Compound, Symmetry, System, Method, Remark, Formation energy [eV]
Ti₃V₂Si₃, P6₃/mcm, "neutral Ti antisite on the vanadium site (Ti_{V}), 32-atom cell, from the pure elements", MACE-MPA-0 (machine-learned potential), -, -0.11
ordered In₀.₁₂₅Ga₀.₆₂₅Al₀.₂₅N, I4̄m2, "neutral Al antisite on the Ga site (AlGa) (site 1 of 2), 32-atom cell, from the pure elements", LDA, doubtful: it includes the strain energy of another functional's geometry, -1.84
Hf9Zr, P-6m2, "neutral Zr vacancy, 40-atom cell, Zr-rich", PBEsol, -, 2.15
ZrTi3O8, C222, "neutral Ti vacancy (site 2 of 2), 36-atom cell, from the pure elements", AM05, doubtful: it includes the strain energy of another functional's geometry, 15.10